Relaxed structures from a DFT study of Si on P's site at the P core of the Lomer edge dislocation in GaP (F-43m)

They can include metastable forms and reference structures, such as a clean host or a free molecule. Learned potentials proposed many of the starting structures, and made any amorphous part.

The defect in the dipole's cell (Ga280P279Si, net moment 1 μB), relaxed in r2SCAN:
560
Lattice="19.1433 -19.3605 -1.9294 19.1434 19.3605 1.9258 0 0 15.4207" pbc="T T T"
Ga 19.165 -17.301 -0.003
P 17.365 -15.862 -0.003
P 21.183 -15.918 -0.004
Ga 19.66 -11.77 -0.004
Ga 23.498 -11.808 -0.004
Ga 15.911 -11.671 -0.003
Ga 12.147 -11.508 -0.003
P 25.494 -10.462 -0.003
P 21.597 -10.389 -0.004
P 10.208 -10.253 -0.002
P 14.079 -10.259 -0.003
P 17.821 -10.333 -0.004
Ga 8.286 -6.419 0
Ga 12.123 -6.417 -0.003
Ga 15.878 -6.306 -0.005
Ga 19.601 -6.223 -0.004
Ga 23.46 -6.209 -0.004
Ga 27.391 -6.131 -0.009
Ga 31.319 -6.125 -0.005
P 10.205 -5.17 -0.002
P 6.458 -5.022 0.001
P 13.953 -5.02 -0.004
P 17.663 -4.84 -0.003
P 21.474 -4.828 -0.003
P 25.359 -4.775 -0.002
P 33.356 -4.797 -0.007
P 29.339 -4.672 0.005
Ga 8.985 -1.201 -0.001
Ga 11.42 -1.2 -0.003
Ga 5.314 -0.789 0
Ga 15.098 -0.79 -0.003
Ga 1.459 -0.712 0.001
Ga 18.953 -0.714 -0.002
Ga 22.838 -0.67 -0.001
Ga 35.853 -0.672 0.005
Ga 26.793 -0.581 0.007
Ga 31.913 -0.585 0.008
P 18.782 -18.646 1.924
Ga 21.397 -14.552 1.924
Ga 17.586 -14.506 1.923
P 23.408 -13.206 1.924
P 19.545 -13.135 1.924
P 15.837 -12.992 1.924
Ga 10.207 -8.964 1.926
Ga 14.073 -8.968 1.924
Ga 17.828 -8.994 1.923
Ga 21.606 -8.999 1.924
Ga 25.492 -9.027 1.924
P 8.27 -7.706 1.927
P 12.143 -7.705 1.925
P 15.947 -7.62 1.923
P 19.695 -7.591 1.924
P 23.535 -7.615 1.924
P 27.419 -7.569 1.924
Ga 10.201 -3.896 1.926
Ga 6.562 -3.714 1.929
Ga 13.847 -3.711 1.923
Ga 17.473 -3.484 1.924
Ga 21.288 -3.452 1.925
Ga 25.224 -3.368 1.924
Ga 33.441 -3.381 1.924
Ga 29.399 -3.196 1.925
P 8.454 -2.439 1.927
P 11.953 -2.44 1.926
P 4.912 -2.126 1.927
P 15.502 -2.127 1.925
P 19.286 -2.064 1.925
P 23.14 -2.034 1.925
P 35.554 -2.045 1.923
P 27.139 -1.941 1.925
Si 31.536 -1.935 1.923
Ga 7.861 1.83 1.926
Ga 12.551 1.827 1.927
Ga 3.883 2.015 1.926
Ga 16.53 2.012 1.926
Ga 20.393 2.058 1.926
Ga 24.18 2.117 1.926
Ga 34.528 2.115 1.923
Ga 27.71 2.573 1.924
Ga 31.002 2.565 1.924
P 10.208 2.98 1.927
P 5.993 3.326 1.925
P 14.422 3.322 1.927
P 18.375 3.439 1.927
P 22.196 3.492 1.926
P 25.764 3.77 1.925
P 32.944 3.771 1.923
P 29.357 4.123 1.924
Ga 8.272 7.414 1.926
Ga 12.145 7.413 1.926
Ga 16.061 7.55 1.927
Ga 19.901 7.585 1.927
Ga 23.648 7.688 1.926
Ga 27.411 7.854 1.925
P 10.208 8.877 1.926
P 14.065 8.897 1.927
P 17.964 8.964 1.927
P 21.738 9.024 1.927
P 25.479 9.1 1.926
Ga 16.101 13.137 1.917
Ga 19.954 13.137 1.926
Ga 23.676 13.053 1.927
P 18.082 14.529 1.927
P 21.893 14.52 1.926
Ga 19.164 -17.301 3.849
P 29.339 -4.672 3.844
Ga 35.854 -0.672 3.841
Ga 26.793 -0.581 3.843
Ga 31.913 -0.585 3.84
Ga 33.043 5.09 3.849
P 17.369 -15.858 3.855
P 21.182 -15.918 3.851
Ga 19.66 -11.77 3.851
Ga 23.497 -11.808 3.851
Ga 15.911 -11.67 3.851
Ga 12.147 -11.506 3.852
P 25.494 -10.462 3.852
P 21.597 -10.389 3.851
P 10.207 -10.252 3.853
P 14.079 -10.258 3.852
P 17.821 -10.333 3.851
Ga 8.286 -6.418 3.855
Ga 12.123 -6.417 3.852
Ga 15.878 -6.305 3.85
Ga 19.601 -6.223 3.851
Ga 23.46 -6.209 3.852
Ga 27.391 -6.131 3.858
Ga 31.319 -6.125 3.854
P 10.205 -5.17 3.854
P 6.457 -5.021 3.856
P 13.953 -5.02 3.851
P 17.663 -4.84 3.852
P 21.474 -4.828 3.852
P 25.36 -4.774 3.85
P 33.356 -4.796 3.854
Ga 8.985 -1.202 3.856
Ga 11.42 -1.201 3.853
Ga 5.314 -0.789 3.855
Ga 15.098 -0.79 3.853
Ga 1.459 -0.712 3.853
Ga 18.952 -0.714 3.853
Ga 22.838 -0.67 3.852
P 7.424 0.508 3.854
P 12.989 0.504 3.855
P 3.515 0.669 3.854
P 16.899 0.666 3.854
P 20.774 0.714 3.853
P 24.661 0.787 3.853
P 34.046 0.801 3.862
P 28.239 1.298 3.855
P 30.478 1.31 3.871
Ga 10.208 4.451 3.854
Ga 6.155 4.712 3.853
Ga 14.259 4.71 3.855
Ga 18.162 4.806 3.854
Ga 21.977 4.85 3.854
Ga 25.662 5.09 3.852
Ga 29.352 5.367 3.851
P 8.249 5.965 3.854
P 12.166 5.964 3.854
P 16.15 6.151 3.855
P 20.017 6.218 3.855
P 23.724 6.365 3.853
P 27.419 6.574 3.852
P 31.285 6.575 3.851
Ga 10.21 10.327 3.854
Ga 14.069 10.334 3.854
Ga 17.953 10.356 3.855
Ga 21.728 10.364 3.854
Ga 25.483 10.391 3.853
P 16.027 11.739 3.854
P 23.609 11.738 3.854
P 12.14 11.791 3.854
P 19.863 11.766 3.854
Ga 18.265 15.913 3.853
Ga 22.084 15.878 3.854
P 20.273 17.297 3.853
P 18.779 -18.646 5.778
Ga 21.396 -14.553 5.779
Ga 17.586 -14.504 5.781
P 23.408 -13.206 5.779
P 19.545 -13.135 5.78
P 15.838 -12.989 5.781
Ga 10.207 -8.963 5.781
Ga 14.073 -8.967 5.779
Ga 17.828 -8.994 5.778
Ga 21.606 -8.999 5.779
Ga 25.489 -9.031 5.782
P 8.27 -7.705 5.782
P 12.143 -7.704 5.78
P 15.947 -7.62 5.778
P 19.695 -7.591 5.779
P 23.535 -7.616 5.779
P 27.416 -7.576 5.782
Ga 10.201 -3.896 5.781
Ga 6.559 -3.713 5.784
Ga 13.847 -3.711 5.778
Ga 17.475 -3.484 5.779
Ga 21.295 -3.453 5.779
Ga 25.236 -3.374 5.776
Ga 33.46 -3.38 5.769
Ga 29.372 -3.237 5.77
P 8.452 -2.439 5.783
P 11.953 -2.44 5.782
P 4.907 -2.127 5.782
P 15.504 -2.127 5.78
P 19.291 -2.064 5.78
P 23.151 -2.033 5.779
P 35.546 -2.035 5.775
P 27.161 -1.931 5.776
P 31.547 -1.919 5.796
Ga 7.86 1.829 5.782
Ga 12.551 1.827 5.782
Ga 3.882 2.014 5.781
Ga 16.53 2.012 5.781
Ga 20.392 2.058 5.781
Ga 24.179 2.117 5.779
Ga 34.534 2.124 5.773
Ga 27.705 2.575 5.778
Ga 30.998 2.591 5.78
P 10.207 2.98 5.782
P 5.992 3.326 5.781
P 14.422 3.322 5.782
P 18.375 3.439 5.782
P 22.196 3.492 5.782
P 25.76 3.772 5.782
P 32.948 3.778 5.782
P 29.345 4.134 5.787
Ga 8.271 7.414 5.781
Ga 12.145 7.414 5.782
Ga 16.061 7.55 5.782
Ga 19.901 7.585 5.782
Ga 23.648 7.688 5.781
Ga 27.411 7.854 5.779
P 10.208 8.877 5.781
P 14.065 8.897 5.782
P 17.964 8.964 5.783
P 21.738 9.024 5.782
P 25.479 9.101 5.781
Ga 16.101 13.137 5.791
Ga 19.953 13.137 5.782
Ga 23.676 13.053 5.782
P 18.082 14.529 5.78
P 21.893 14.52 5.781
Ga 19.162 -17.303 7.707
P 17.363 -15.864 7.707
P 21.18 -15.92 7.706
Ga 19.661 -11.768 7.706
Ga 23.496 -11.81 7.707
Ga 15.912 -11.667 7.707
Ga 12.148 -11.502 7.708
P 25.493 -10.465 7.708
P 21.598 -10.389 7.706
P 14.079 -10.256 7.707
P 17.822 -10.331 7.706
P 10.207 -10.25 7.709
Ga 8.286 -6.418 7.71
Ga 12.123 -6.417 7.707
Ga 15.878 -6.305 7.706
Ga 19.602 -6.223 7.707
Ga 23.46 -6.21 7.706
Ga 27.386 -6.133 7.706
Ga 31.322 -6.135 7.706
P 10.205 -5.17 7.709
P 6.456 -5.021 7.711
P 13.954 -5.02 7.706
P 17.664 -4.84 7.707
P 21.475 -4.828 7.707
P 25.362 -4.773 7.706
P 33.343 -4.777 7.705
P 29.352 -4.665 7.706
Ga 8.985 -1.2 7.711
Ga 11.419 -1.2 7.709
Ga 5.311 -0.79 7.71
Ga 15.099 -0.791 7.708
Ga 1.456 -0.714 7.708
Ga 18.954 -0.715 7.708
Ga 22.841 -0.672 7.707
Ga 35.856 -0.674 7.702
Ga 26.794 -0.581 7.703
Ga 31.911 -0.585 7.712
P 7.421 0.508 7.709
P 12.99 0.504 7.71
P 3.511 0.667 7.708
P 16.901 0.666 7.709
P 20.776 0.713 7.708
P 24.663 0.785 7.707
P 34.04 0.791 7.704
P 28.236 1.296 7.707
P 30.476 1.3 7.707
Ga 10.207 4.45 7.709
Ga 6.154 4.711 7.708
Ga 14.259 4.709 7.71
Ga 18.162 4.805 7.709
Ga 21.977 4.85 7.709
Ga 25.661 5.092 7.708
Ga 33.044 5.096 7.707
Ga 29.348 5.376 7.711
P 8.248 5.964 7.709
P 12.166 5.963 7.709
P 16.15 6.15 7.71
P 20.017 6.218 7.71
P 23.722 6.366 7.709
P 27.414 6.58 7.71
P 31.284 6.578 7.708
Ga 10.209 10.322 7.71
Ga 14.07 10.329 7.711
Ga 17.957 10.351 7.714
Ga 21.729 10.364 7.71
Ga 25.483 10.393 7.708
P 16.03 11.73 7.716
P 23.608 11.739 7.709
P 12.14 11.787 7.709
P 19.863 11.766 7.709
Ga 18.257 15.907 7.705
Ga 22.078 15.877 7.708
P 20.263 17.296 7.707
P 18.779 -18.646 9.636
Ga 21.395 -14.554 9.634
Ga 17.586 -14.504 9.633
P 23.407 -13.208 9.634
P 19.544 -13.135 9.633
P 15.838 -12.99 9.633
Ga 10.206 -8.963 9.637
Ga 14.073 -8.967 9.635
Ga 17.829 -8.994 9.634
Ga 21.606 -8.999 9.634
Ga 25.489 -9.03 9.634
P 8.269 -7.705 9.638
P 12.143 -7.704 9.636
P 15.948 -7.619 9.634
P 19.695 -7.59 9.634
P 23.536 -7.615 9.634
P 27.419 -7.571 9.635
Ga 10.201 -3.895 9.637
Ga 6.559 -3.713 9.64
Ga 13.847 -3.711 9.633
Ga 17.476 -3.484 9.635
Ga 21.296 -3.454 9.635
Ga 25.235 -3.376 9.635
Ga 33.469 -3.381 9.634
Ga 29.359 -3.236 9.635
P 8.451 -2.439 9.638
P 11.953 -2.439 9.637
P 4.906 -2.127 9.637
P 15.504 -2.127 9.636
P 19.292 -2.065 9.636
P 23.152 -2.034 9.635
P 35.547 -2.034 9.634
P 27.159 -1.93 9.635
P 31.545 -1.93 9.635
Ga 7.859 1.828 9.636
Ga 12.551 1.826 9.637
Ga 3.88 2.013 9.636
Ga 16.531 2.011 9.636
Ga 20.394 2.057 9.636
Ga 24.181 2.115 9.636
Ga 34.524 2.116 9.633
Ga 27.705 2.574 9.635
Ga 31.001 2.577 9.634
P 10.207 2.978 9.636
P 5.99 3.325 9.636
P 14.422 3.321 9.637
P 18.377 3.438 9.637
P 22.198 3.49 9.636
P 25.761 3.772 9.635
P 32.945 3.776 9.634
P 29.351 4.126 9.635
Ga 8.271 7.411 9.637
Ga 12.145 7.41 9.638
Ga 16.062 7.547 9.638
Ga 19.902 7.584 9.639
Ga 23.647 7.689 9.637
Ga 27.408 7.861 9.635
P 10.208 8.873 9.637
P 14.065 8.894 9.638
P 17.965 8.961 9.64
P 21.737 9.024 9.637
P 25.476 9.105 9.636
Ga 16.099 13.145 9.637
Ga 19.953 13.136 9.636
Ga 23.675 13.053 9.638
P 18.081 14.531 9.635
P 21.891 14.52 9.636
Ga 19.164 -17.302 11.565
P 17.368 -15.858 11.559
P 21.182 -15.919 11.562
Ga 19.659 -11.77 11.561
Ga 23.496 -11.81 11.561
Ga 15.911 -11.67 11.563
Ga 12.147 -11.506 11.563
P 25.493 -10.465 11.561
P 21.597 -10.39 11.561
P 10.207 -10.252 11.564
P 14.079 -10.258 11.562
P 17.821 -10.333 11.562
Ga 8.286 -6.418 11.566
Ga 12.123 -6.417 11.563
Ga 15.878 -6.305 11.561
Ga 19.602 -6.222 11.562
Ga 23.46 -6.21 11.563
Ga 27.386 -6.133 11.563
Ga 31.322 -6.135 11.563
P 10.205 -5.17 11.564
P 6.456 -5.021 11.567
P 13.954 -5.02 11.562
P 17.664 -4.84 11.563
P 21.476 -4.828 11.563
P 25.362 -4.773 11.563
P 33.343 -4.777 11.564
P 29.352 -4.665 11.564
Ga 8.985 -1.2 11.565
Ga 11.419 -1.199 11.563
Ga 5.311 -0.79 11.565
Ga 15.099 -0.791 11.563
Ga 1.456 -0.715 11.566
Ga 18.954 -0.715 11.564
Ga 22.841 -0.672 11.564
Ga 35.856 -0.674 11.566
Ga 26.794 -0.581 11.567
Ga 31.912 -0.585 11.557
P 7.421 0.508 11.564
P 12.99 0.504 11.565
P 3.511 0.667 11.564
P 16.901 0.666 11.564
P 20.776 0.713 11.564
P 24.663 0.785 11.564
P 34.04 0.791 11.562
P 28.236 1.296 11.562
P 30.476 1.3 11.562
Ga 10.207 4.449 11.564
Ga 6.153 4.71 11.563
Ga 14.26 4.707 11.565
Ga 18.162 4.804 11.564
Ga 21.978 4.848 11.564
Ga 25.661 5.092 11.563
Ga 33.043 5.096 11.561
Ga 29.348 5.375 11.558
P 8.248 5.963 11.564
P 12.166 5.961 11.564
P 16.151 6.149 11.565
P 20.019 6.215 11.565
P 23.723 6.366 11.563
P 27.415 6.58 11.56
P 31.284 6.578 11.56
Ga 10.209 10.321 11.564
Ga 14.071 10.328 11.564
Ga 17.954 10.355 11.565
Ga 21.728 10.364 11.565
Ga 25.482 10.393 11.565
P 16.025 11.74 11.565
P 23.608 11.739 11.566
P 12.141 11.787 11.564
P 19.862 11.767 11.565
Ga 18.258 15.906 11.564
Ga 22.077 15.877 11.564
P 20.262 17.296 11.563
P 18.782 -18.646 13.491
Ga 21.397 -14.553 13.49
Ga 17.585 -14.506 13.491
P 23.408 -13.206 13.489
P 19.545 -13.136 13.489
P 15.837 -12.992 13.49
Ga 10.207 -8.964 13.492
Ga 14.073 -8.968 13.49
Ga 17.828 -8.994 13.489
Ga 21.605 -9 13.489
Ga 25.489 -9.031 13.487
P 8.27 -7.706 13.493
P 12.143 -7.705 13.49
P 15.947 -7.62 13.489
P 19.694 -7.591 13.489
P 23.535 -7.616 13.489
P 27.416 -7.576 13.488
Ga 10.201 -3.895 13.492
Ga 6.56 -3.713 13.495
Ga 13.847 -3.71 13.489
Ga 17.476 -3.484 13.49
Ga 21.296 -3.453 13.491
Ga 25.236 -3.374 13.494
Ga 33.46 -3.38 13.499
Ga 29.371 -3.238 13.499
P 8.452 -2.439 13.492
P 11.953 -2.439 13.491
P 4.907 -2.127 13.493
P 15.504 -2.127 13.491
P 19.291 -2.064 13.491
P 23.151 -2.033 13.492
P 35.546 -2.035 13.493
P 27.161 -1.931 13.494
P 31.547 -1.92 13.473
Ga 7.86 1.829 13.492
Ga 12.551 1.826 13.492
Ga 3.882 2.014 13.492
Ga 16.53 2.012 13.492
Ga 20.393 2.058 13.492
Ga 24.179 2.116 13.493
Ga 34.534 2.124 13.493
Ga 27.705 2.575 13.491
Ga 30.999 2.591 13.489
P 10.207 2.979 13.492
P 5.991 3.325 13.491
P 14.422 3.321 13.493
P 18.376 3.438 13.492
P 22.196 3.491 13.492
P 25.76 3.772 13.489
P 32.948 3.778 13.485
P 29.345 4.134 13.483
Ga 8.271 7.411 13.491
Ga 12.145 7.411 13.491
Ga 16.062 7.547 13.492
Ga 19.902 7.583 13.491
Ga 23.648 7.688 13.492
Ga 27.411 7.854 13.491
P 10.208 8.873 13.491
P 14.065 8.894 13.491
P 17.966 8.96 13.49
P 21.738 9.023 13.492
P 25.479 9.1 13.492
Ga 16.099 13.145 13.493
Ga 19.953 13.136 13.493
Ga 23.675 13.054 13.494
P 18.081 14.531 13.492
P 21.891 14.52 13.492
P 7.424 0.508 15.419
P 12.989 0.504 15.42
P 3.514 0.668 15.419
P 16.899 0.666 15.419
P 20.774 0.714 15.419
P 24.661 0.786 15.419
P 34.046 0.801 15.405
P 28.239 1.298 15.414
P 30.478 1.31 15.399
Ga 10.208 4.45 15.419
Ga 6.154 4.711 15.419
Ga 14.259 4.709 15.42
Ga 18.162 4.805 15.42
Ga 21.977 4.85 15.42
Ga 25.662 5.09 15.419
Ga 33.043 5.09 15.418
Ga 29.352 5.366 15.418
P 8.249 5.964 15.419
P 12.166 5.963 15.42
P 16.15 6.15 15.421
P 20.017 6.218 15.42
P 23.724 6.365 15.419
P 27.419 6.574 15.418
P 31.285 6.575 15.416
Ga 10.209 10.322 15.418
Ga 14.07 10.329 15.418
Ga 17.957 10.351 15.416
Ga 21.729 10.363 15.42
Ga 25.484 10.391 15.419
P 16.031 11.731 15.414
P 23.609 11.738 15.42
P 12.14 11.787 15.42
P 19.863 11.765 15.419
Ga 18.257 15.907 15.423
Ga 22.078 15.877 15.42
P 20.263 17.296 15.42
